YNa2SbTe4 (P2/m)
functional: r²SCAN+D3(BJ)-ATM
hole eff. mass (directional harmonic avg.): 0.326 m_0

ordered CdGeAs1.5P0.5 (C2)
functional: r²SCAN
hole eff. mass (directional harmonic avg.): 0.073 m_0
frequency of the highest optical mode at Γ in the computed cell: 353.9 1/cm
formation energy referenced to the I-42d phases of CdGeP2 and CdGeAs2: 2.528 meV atom⁻¹

YLiS2 (I-42d)
functional: LDA
remark: doubtful
hole eff. mass (directional harmonic avg.): 2.175 m_0

AlCdCuSe3 (Cm)
functional: TASK
remark: doubtful
hole eff. mass (directional harmonic avg.): 0.891 m_0